DFT results

1. amorphous In-Ga oxide (In:Ga = 1:5), 108 O atoms, defect-free, quenched sample 8: r2SCAN with semicore states (remark: such values missed their lab check; a learned potential made the glass) mean size of the quadrupole coupling C_Q of ¹⁷O (over all) 4.92 MHz, mean size of the quadrupole coupling C_Q of ¹⁷O (over the 94 bonded to 3 metals) 5.22 MHz, mean size of the quadrupole coupling C_Q of ¹⁷O (over the 12 bonded to 4 metals) 2.48 MHz
2. a-InZnO (In:Zn = 1:2), 84 O atoms, defect-free, melt-quenched sample 6: r2SCAN with semicore states (remark: such values missed their lab check; a learned potential made the glass) mean size of the quadrupole coupling C_Q of ¹⁷O (over all) 2.65 MHz, mean size of the quadrupole coupling C_Q of ¹⁷O (over the 10 bonded to 3 metals) 4.15 MHz, mean size of the quadrupole coupling C_Q of ¹⁷O (over the 73 bonded to 4 metals) 2.46 MHz
3. a-InZnO (In:Zn = 1:5), 78 O atoms, defect-free, melt-quenched sample 3: r2SCAN with semicore states (remark: such values missed their lab check; a learned potential made the glass) mean size of the quadrupole coupling C_Q of ¹⁷O (over all) 2.38 MHz, mean size of the quadrupole coupling C_Q of ¹⁷O (over the 4 bonded to 3 metals) 4.38 MHz, mean size of the quadrupole coupling C_Q of ¹⁷O (over the 71 bonded to 4 metals) 2.26 MHz, mean size of the quadrupole coupling C_Q of ¹⁷O (over the 3 bonded to 5 metals) 2.52 MHz
4. amorphous oxide with a metal composition of In:Ga:Zn = 3:1:1, 98 O atoms, defect-free, melt-quenched sample 8: LAK on r2SCAN geometries (remark: such values missed their lab check; a learned potential made the glass) mean size of the quadrupole coupling C_Q of ¹⁷O (over all) 3.31 MHz, mean size of the quadrupole coupling C_Q of ¹⁷O (over the 42 bonded to 3 metals) 4.37 MHz, mean size of the quadrupole coupling C_Q of ¹⁷O (over the 53 bonded to 4 metals) 2.49 MHz
5. a-InZnO (In:Zn = 2:1), non-defective: r2SCAN (remark: such values missed their lab check; a learned potential made the glass) mean size of the quadrupole coupling C_Q of ¹⁷O (mean over 8 quenched samples) 2.76 MHz, mean size of the quadrupole coupling C_Q of ¹⁷O (lowest of 8 quenched samples) 2.62 MHz, mean size of the quadrupole coupling C_Q of ¹⁷O (highest of 8 quenched samples) 2.95 MHz, scatter (1σ) of the mean size of the quadrupole coupling C_Q of ¹⁷O (over 8 quenched samples) 0.10 MHz, mean size of the quadrupole coupling C_Q of ⁶⁷Zn (mean over 8 quenched samples) 20.7 MHz, mean size of the quadrupole coupling C_Q of ⁶⁷Zn (lowest of 8 quenched samples) 19.6 MHz